Simulation summary

According to DFT-r2SCAN, NdZnTl (space group P6<sub>3</sub>/mmc, hexagonal) has a bulk modulus of 66 GPa.
According to DFT-r2SCAN, Ca<sub>2</sub>Ga<sub>3</sub> (space group Fdd2, orthorhombic) has a bulk modulus of 50 GPa.
At the DFT-r2SCAN level, MoPt<sub>9</sub>Cu<sub>2</sub> (space group P4/mmm, tetragonal) shows a bulk modulus of 258 GPa.
At the DFT-r2SCAN level, BaGeWO<sub>6</sub> (space group P-31c, trigonal) shows a bulk modulus of 104 GPa.